Within r2SCAN ΔSCF, a Zn atom (with a share of the trapped electrons; neighbours O at 1.95, 2.00 and 2.24 Å; nearest metal In at 2.56 Å; 4.37 Å from the defect) at interstitial H (charge -1; as a hydroxyl; nearest metals Zn at 2.4 Å, Zn at 2.5 Å, In at 2.7 Å, In at 2.9 Å and In at 3.0 Å) in amorphous In-Ga-Zn-O (In:Ga:Zn = 2:1:2) (remark: not checked against measurements; a learned potential made the glass; it may ionize in a larger cell; metals trap two of the electrons, and in HSE06 such forms are almost never as stable as charge +1; includes a lasting rearrangement of the glass; without the cell's charged background, about 0.2 eV higher per unit of positive charge) is found to have a Zn 2p chemical shift in binding energy, referenced to the average of all Zn sites in the defect-free film of -0.05 eV.
oxygen interstitial near the heterointerface of an amorphous SiO2 film on amorphous InGaZnO4 (1.2 Å into the amorphous InGaZnO4 from interface 1, bonded to 1 In + 1 O at charge +2, bonded to 2 Ga + 1 In at charge -2) was studied in HISS (remark: one site in one model; includes a wider rearrangement of the stack; the defect moves or rebonds away from this site; not converged with the cell's size; the same calculation in HSE06 missed its lab check), where its U_eff (q = +1) equals 0.10 eV.
polar orthorhombic (Pca21) HfO2 with Si on 3.12% of the cation sites and Ti on 3.12% of the cation sites (stress-free, one quasi-random Hf30SiTiO64 cell, uniform polarization reversal with oxygen crossing the cation planes, through Pbcm) was studied in DFT-LDA (remark: not checked against measurements), where its switching barrier Eb equals 158.0 meV per formula unit, its end-point energy difference of the switching path (final minus initial) at fixed dopant arrangement equals -1.1 meV per formula unit and its half the switched polarization along c equals 72.6 μC/cm2.
Within r2SCAN+rVV10//rev-vdW-DF2, the surface reaction (CH3)2NNH2* → N(CH3)2* + NH2* on the (111) facet of Rh precovered with 1.9 acac nm⁻² (1.57 nm² cell, acac: acetylacetonate) (remark: the same calculation in rev-vdW-DF2 missed its lab check on clean surfaces' barriers; the slab's lower magnetic state isn't used) is found to have an activation energy (Ea) relative to the adsorbed reactant state of 0.69 eV.